First-principles data

PBEsol predicts that neutral V_Ga (site 2 of 2) in InGa3As4 in Amm2 (32-atom host supercell) has a mean outward NN displacement Δr around the defect of -0.255 Å and a largest displacement magnitude among host-lattice atoms of 0.317 Å.
r²SCAN predicts that neutral V_W (next to 3 Ge and 7 Si) in W4GeSi7 in Amm2 (36-atom host supercell) has a mean outward NN displacement Δr around the defect of -0.037 Å and a largest displacement magnitude among host-lattice atoms of 0.167 Å.